Simulation summary

compound; space group; case; functional; remark; result
valentinite (Sb2O3); -; S replacing O (S_O), site 8e at 0.15 0.06 0.86; r2SCAN with HSE06 band edges; further charges may be stable; "transition level ε(+2/+1) measured from the VBM 0.57 eV; transition level ε(+2/+1) measured down from the CBM 2.62 eV; transition level ε(+1/0) measured from the VBM 0.59 eV; transition level ε(+1/0) measured down from the CBM 2.60 eV"
CdGaPS; R3m, no. 160; Li replacing Cd (Li_Cd); r2SCAN with HSE06 band edges; further charges may be stable; "unpaired electron count at charge 0 1; unpaired electron count at charge -1 0.00"
RuAsSe; P21; interstitial H, in the growth that favours it most; r2SCAN with HSE06 band edges; -; midgap formation energy 1.40 eV
C18H6F6N2O4; P21/c; F vacancy, site 4e at 0.33 0.02 0.72; DD-RSH-CAM; further charges may be stable; "transition level ε(0/-1) measured from the VBM 3.69 eV; transition level ε(0/-1) measured down from the CBM 1.09 eV"